Simulation summary

orthorhombic MoZn2 [#63] by PBEsol+DMFT -> largest lasting moment of a d shell in the paramagnet 0.132 μB, largest instantaneous moment of a d shell 1.767 μB, mass enhancement of the quasiparticles 1.131
tetragonal CsKCuBrCl6 [#131] by DD-r2SCANH -> calculated band gap 1.51 eV
orthorhombic Ca2Pt2Zn [#71] by MACE-MPA-0 (machine-learned potential) -> bulk modulus 71 GPa
cubic MnPd2In [#225], +3% biaxial strain in the (001) plane, other dimensions held by DFT-r2SCAN -> magnetic moment 1.12 μB per atom
Zr5C4 [R-3m] by MACE-MPA-0 (machine-learned potential) -> lowest optical phonon at the zone centre (negative if imaginary) 81.06 cm⁻¹
Co2Cu3 [R-3m] by PET-OMat-S (machine-learned potential) (remark: without LO-TO splitting) -> highest zone-center phonon 294 cm⁻¹
orthorhombic HfZr2N [#71], -0.75% biaxial strain in the (001) plane by TM -> calculated band gap 0.00 eV
rhombohedral PtAgSn6 [#148] by DFT-HSE06 -> formation energy -0.05 eV per atom
tetragonal Ta2MnCuPt12 [#139], -0.5% biaxial strain in the (001) plane by PBEsol+DMFT -> calculated band gap 0.00 eV
monoclinic Mg2ZnCdO4 [#12] by DFT-PBEsol -> lowest optical phonon at the zone centre (negative if imaginary) 115.0 cm⁻¹, onset of strong absorption (10 per μm) 3.216 eV, reflectance at 589 nm 14.84 %, refractive index at 589 nm 2.253, extinction coefficient at 589 nm 0.002, refractive index at 193 nm 2.047
trigonal Pd2In3 [#164], -2.4% biaxial strain in the (0001) plane by CHGNet 0.3.0 (machine-learned potential) -> volume 20.5 Å³ per atom
rhombohedral ErNiO2 [#166] by DFT-PBEsol (remark: not the ground state; doubtful: the run may have ended in a false, metastable or unconverged electronic or spin state) -> magnetic moment 0.51 μB per atom